Simulation summary

Within r²SCAN, CuAgAu3 (space group C2/m) is found to have an ε2 at 0.5 eV excluding the intraband (Drude) term of 77, an ε2 at 0.75 eV excluding the intraband (Drude) term of 29, an ε2 at 1 eV excluding the intraband (Drude) term of 12, an ε2 at 1.25 eV excluding the intraband (Drude) term of 7.2, an ε2 at 1.5 eV excluding the intraband (Drude) term of 5.3 and an ε2 at 2 eV excluding the intraband (Drude) term of 7.1. Within r²SCAN, Ti6NbZn (space group P4/mmm) is found to have an ε2 at 0.5 eV excluding the intraband (Drude) term of 81, an ε2 at 0.75 eV excluding the intraband (Drude) term of 62, an ε2 at 1 eV excluding the intraband (Drude) term of 48, an ε2 at 1.25 eV excluding the intraband (Drude) term of 33, an ε2 at 1.5 eV excluding the intraband (Drude) term of 29 and an ε2 at 2 eV excluding the intraband (Drude) term of 17. La4CS3 (space group P2/c) was studied in r²SCAN, where its ε2 at 3 eV excluding the intraband (Drude) term equals 3.1 and its ε2 at 5 eV excluding the intraband (Drude) term equals 5.4. Within r2SCAN+rVV10, InSb-IV (space group Cmcm) is found to have an ε2 at 0.5 eV excluding the intraband (Drude) term of 35, an ε2 at 0.75 eV excluding the intraband (Drude) term of 34, an ε2 at 1 eV excluding the intraband (Drude) term of 36, an ε2 at 1.25 eV excluding the intraband (Drude) term of 39, an ε2 at 1.5 eV excluding the intraband (Drude) term of 40 and an ε2 at 2 eV excluding the intraband (Drude) term of 41. Within r²SCAN, Ni2InTe (space group Pbcm) is found to have an ε2 at 0.5 eV excluding the intraband (Drude) term of 72, an ε2 at 0.75 eV excluding the intraband (Drude) term of 45, an ε2 at 1 eV excluding the intraband (Drude) term of 30, an ε2 at 1.25 eV excluding the intraband (Drude) term of 26, an ε2 at 1.5 eV excluding the intraband (Drude) term of 20 and an ε2 at 2 eV excluding the intraband (Drude) term of 17. La2GeS (space group I41/amd) was studied in r2SCAN+rVV10, where its ε2 at 3 eV excluding the intraband (Drude) term equals 7.4 and its ε2 at 5 eV excluding the intraband (Drude) term equals 6.3. Sc3Ga2Al (space group P4/mmm) was studied in r²SCAN, where its ε2 at 0.5 eV excluding the intraband (Drude) term equals 12, its ε2 at 0.75 eV excluding the intraband (Drude) term equals 18, its ε2 at 1 eV excluding the intraband (Drude) term equals 23, its ε2 at 1.25 eV excluding the intraband (Drude) term equals 35, its ε2 at 1.5 eV excluding the intraband (Drude) term equals 40 and its ε2 at 2 eV excluding the intraband (Drude) term equals 27. Ru2NbGe (space group I4/mmm) was studied in r²SCAN, where its ε2 at 3 eV excluding the intraband (Drude) term equals 36 and its ε2 at 5 eV excluding the intraband (Drude) term equals 13. Within r²SCAN, Mg5Au6Zn (space group Immm) is found to have an ε2 at 0.5 eV excluding the intraband (Drude) term of 63, an ε2 at 0.75 eV excluding the intraband (Drude) term of 25, an ε2 at 1 eV excluding the intraband (Drude) term of 20, an ε2 at 1.25 eV excluding the intraband (Drude) term of 22, an ε2 at 1.5 eV excluding the intraband (Drude) term of 31 and an ε2 at 2 eV excluding the intraband (Drude) term of 15. Within r²SCAN, Sc5Au4Sn (space group P4/mmm) is found to have an ε2 at 3 eV excluding the intraband (Drude) term of 9.3 and an ε2 at 5 eV excluding the intraband (Drude) term of 8.6. Within r²SCAN, Rh5Ir (space group Amm2) is found to have an ε2 at 3 eV excluding the intraband (Drude) term of 21 and an ε2 at 5 eV excluding the intraband (Drude) term of 5.3. Within r²SCAN, Ag2Zn3 (space group I4/mmm) is found to have an ε2 at 3 eV excluding the intraband (Drude) term of 11 and an ε2 at 5 eV excluding the intraband (Drude) term of 2.6. Within r²SCAN, Ti2Nb2Mo3 (space group C2/m) is found to have an ε2 at 3 eV excluding the intraband (Drude) term of 21 and an ε2 at 5 eV excluding the intraband (Drude) term of 15. BiAuSe (space group P3m1) was studied in r2SCAN+rVV10, where its ε2 at 3 eV excluding the intraband (Drude) term equals 11 and its ε2 at 5 eV excluding the intraband (Drude) term equals 3.9. Within r²SCAN, Y2Cu5Ga5 (space group Pmmm) is found to have an ε2 at 3 eV excluding the intraband (Drude) term of 15 and an ε2 at 5 eV excluding the intraband (Drude) term of 8.5. NiAlSi (space group R-3m) was studied in r²SCAN, where its ε2 at 0.5 eV excluding the intraband (Drude) term equals 29, its ε2 at 0.75 eV excluding the intraband (Drude) term equals 37, its ε2 at 1 eV excluding the intraband (Drude) term equals 25, its ε2 at 1.25 eV excluding the intraband (Drude) term equals 12, its ε2 at 1.5 eV excluding the intraband (Drude) term equals 7.5 and its ε2 at 2 eV excluding the intraband (Drude) term equals 7.1.